DFT results

Y$_2$RhSi$_2$ (010) (C2/m) (4.2 Å slab) was studied in r2SCAN+D3(BJ), where its work function equals 3.4 eV.

Within r2SCAN+rVV10, Cu$_5$Al$_4$ (110) (I4/mmm) (22.2 Å slab) is found to have a work function of 4.6 eV.